| compound | symmetry | method | result |
|---|---|---|---|
| niobium oxydichloride (NbOCl2) | C2 | DFT-r2SCAN | optical permittivity ε_opt 4.85 |
| lithium rhenate(VII) (LiReO4) | I41/a | DFT-r2SCAN | optical permittivity ε_opt 3.14; frequency of the lowest-lying optical mode 67 cm⁻¹; highest zone-centre phonon wavenumber with the longitudinal-optical (LO) correction 987 cm⁻¹; frequency of Li vibrating in phase with its periodic images 190 cm⁻¹ |
| K3Ta(O2)4 | I-42m | DFT-r2SCAN | optical permittivity ε_opt 2.60; frequency of the lowest Γ-point optical mode 43 cm⁻¹; highest zone-centre phonon wavenumber with the longitudinal-optical (LO) correction 901 cm⁻¹ |
| thorium(IV) selenide (ThSe2) | P21/m | DFT-r2SCAN | optical permittivity ε_opt 10.03; frequency of the lowest-lying optical mode 32 cm⁻¹; highest zone-centre phonon wavenumber with the longitudinal-optical (LO) correction 226 cm⁻¹; total width Δω of the hyperbolic spectral ranges 147 cm⁻¹; lowest IR-active phonon frequency 38 cm⁻¹ |
| CdAuSeCl | C2/m | DFT-r2SCAN | optical permittivity ε_opt 6.17 |
| NaBO2 | Cmc21 | DFT-r2SCAN | optical permittivity ε_opt 2.17 |
| BaBr2Cl4 | C2/m | DFT-r2SCAN | optical permittivity ε_opt 3.62; frequency of the lowest Γ-point optical mode 35 cm⁻¹; highest zone-centre phonon wavenumber with the longitudinal-optical (LO) correction 297 cm⁻¹ |
| Li2PbGeS4 | I-42m | DFT-r2SCAN | optical permittivity ε_opt 6.70; frequency of the lowest-lying optical mode 13 cm⁻¹; highest zone-centre phonon wavenumber with the longitudinal-optical (LO) correction 439 cm⁻¹; refractive index for light polarised along the slowest principal axis 2.60; ⟨Z*⟩(Ge) 2.94 e |